compound, symmetry, theory, mean atomic volume [A^3/atom]
tetragonal MgCdGe₂O₄, P4mm, DFT-LDA, 13.8